Compound; Symmetry; Case; Method; Remark; Substitution energy [eV]
Pt2Si; I4/mmm; Zn substituting for Pt, 1 in 16; DFT-HSE06; -; 1.86
Mo7CrN8; P3m1; W_Mo center (site 3 of 3), 1 of 14 replaced; MACE-MPA-0 (machine-learned potential); doubtful; 0.33
Zr2Ta2WC5; Cm; Al_Zr center (site 2 of 2), 1 of 6 replaced; DFT-HSE06; -; 2.99
tetragonal perovskite monostrontium ruthenate; I4/mcm; Ni_Ru center, 1 of 8 replaced; DFT-PBEsol; doubtful; 0.35